Calculated properties

crystal  space group  method  result
Cu₄Ti₃  I4/mmm, tetragonal  DFT (LDA)  magnetic moment per atom 0.0 μ_B/atom
Sr3VPO8  R3m  RPA@r2SCAN  enthalpy of formation -3.1 eV atom⁻¹